Formula, Case, Theory, Remark, Result
InGaZnO4 in the amorphous state, "Ga atom (bonded to 5 O; 2.71 Å from the defect) at an O vacancy (charge +2; the missing O was bonded to 1 In, 1 Ga and 1 Zn; nearest metals Ga at 2.3 Å, In at 2.5 Å, Zn at 2.7 Å, Ga at 2.7 Å and Ga at 3.2 Å)", r2SCAN, "not checked against measurements; a learned potential made the glass; without the cell's charged background, about 0.2 eV higher per unit of positive charge; with the core hole its sign may differ", initial-state Ga 1s binding-energy shift (relative to its element's mean in the defect-free film) 0.27 eV; initial-state Ga 1s binding-energy shift (relative to the same atom without the defect) 0.16 eV
gaseous SiO2, name: silicon dioxide, B2GP-PLYP-D3(BJ)//ωB97X-D3(BJ), spin-contaminated, vertical ionization energy 12.92 eV
α-Si3N4, "rhenium-on-silicon substitution, on the 6c site with 4 N neighbours at a mean 1.74 Å", DD-RSH-CAM, -, zero phonon line (electron capture at charge +1) 4.25 eV; relaxation energy (electron capture at charge +1) 0.66 eV; mean phonon energy (electron capture at charge +1) 107 meV; lower bound on the Huang Rhys factor (electron capture at charge +1) 6.1; classical barrier to nonradiative capture (electron capture at charge +1) 4.88 eV; emission peak if radiative (electron capture at charge +1) 3.59 eV
amorphous HfO2 with 6.7 OH groups/nm², "N atom (bonded to 2 C and Si) of intact adsorbed SiMe2(NMe2)2, coverage 0.84 per nm²", r²SCAN ΔSCF on r²SCAN+rVV10 geometries, "its lab check passed, but had no case like this; one small patch, and a learned potential made the glass", "core-level N 1s binding energy (from the vacuum level of the adsorbate-free surface, calibrated to one measured line) 403.25 eV"
bare Ru(0001) slab, "S atom (bonded to H and C, and to 2 Ru of the surface) of intact adsorbed MeSH, coverage 0.99 per nm²", r²SCAN ΔSCF on r²SCAN+rVV10 geometries, "not checked against measurements; at best metastable, as a reacted form is lower", "core-level S 2p3/2 binding-energy shift (relative to S bonded to H and C in gaseous MeSH, after adding the adsorbate-free surface's work function) -0.25 eV; initial-state part of the S 2p3/2 shift (relative to S bonded to H and C in gaseous MeSH, after adding the adsorbate-free surface's work function) 3.32 eV; final-state (screening) part of the S 2p3/2 shift (relative to S bonded to H and C in gaseous MeSH, after adding the adsorbate-free surface's work function) -3.57 eV"
a bilayer of MoSSe (S-Mo-Se from the bottom) on MoSSe (Se-Mo-S from the bottom) midway between AbA BaB and AbA CbC stacking, "sites lettered from the bottom, anions in capitals", LDA, not checked against measurements, energy relative to AbA BaB stacking 23.19 meV per unit cell; interlayer spacing between the facing atomic planes 3.027 Å
removal of CO from gaseous RuBr2(CO)3 to leave RuBr2(CO)2, -, ωB97M-V//ωB97X-D3(BJ), not checked against measurements, bond dissociation energy at 0 K 1.21 eV
amorphous In-Zn oxide (In:Zn = 1:1), "O atom (of a hydroxyl; neighbours Zn at 2.04 Å (which has 4 O), In at 2.21 Å (6 O), In at 2.25 Å (6 O); H at 1.008 Å; 1.01 Å from the defect) at interstitial H (charge +1; as a hydroxyl; nearest metals In at 2.3 Å, Zn at 2.5 Å, In at 2.6 Å, In at 2.6 Å and In at 2.9 Å), 1 eV broadening, energy scale calibrated to ZnO's measured peak", LAK with a full core hole on r²SCAN geometries, not checked against measurements; a learned potential made the glass, peak cross-section of the O K-edge absorption (1st of 2 peaks) 1.27 Mb; peak cross-section of the O K-edge absorption (2nd of 2 peaks) 1.29 Mb
"amorphous Al2O3 with 7.2 OH per nm², carrying the product of O-H* + WCl5 → O-WCl4* + HCl", "H2 adsorbed, 1.11 nm² cell, gas at 10 Pa", transition-state theory on optB88-vdW//r²SCAN+rVV10, not checked against measurements; one patch of a glass that a learned potential made; the precursor's own reaction is doubtful; the slab has a lower form, "log10 of the equilibrium fractional coverage by the intact molecule, ignoring reactions (250 °C) -10.3"
amorphous SiO2 with 4.1 OH/nm², "band of the symmetric Si-O stretch of OH bonded to Si (mixed with the motion of the slab's own bonds; one mode per cell) at the reacting site after the step O-H* + SiMe3Cl → O-SiMe3* + HCl, 1.5 nm² cell", r²SCAN+rVV10, "one small patch, and a learned potential made the glass; the product may have lower forms", mean length of the stretching bonds 1.623 Å; Cartesian force constant between the bond's two atoms (along the bond) 26.7 eV/Å²; share of the named motion in the band 50 %
the reaction CH3CCHC(CH2)O* + O* → CH2CCHC(CH2)O* + OH* on Mo(110), -, harmonic transition-state theory on r²SCAN+rVV10//rev-vdW-DF2, the same calculation in rev-vdW-DF2 missed its lab check on barriers, "log10 of the forward rate constant in s⁻¹ (200 °C, per site at unit coverages) -2.7; log10 of the forward rate constant in s⁻¹ (300 °C, per site at unit coverages) 0.0; log10 of the forward rate constant in s⁻¹ (400 °C, per site at unit coverages) 1.9; log10 of the backward rate constant in s⁻¹ (300 °C, per site at unit coverages) 8.2"
gas-phase dissociative ionization e⁻ + IrCp(NCMe) → Ir(NCMe) + Cp⁺ + 2 e⁻, NCMe: acetonitrile, B2GP-PLYP-D3(BJ)//ωB97X-D3(BJ), not checked against measurements, thermochemical threshold energy at 0 K 11.82 eV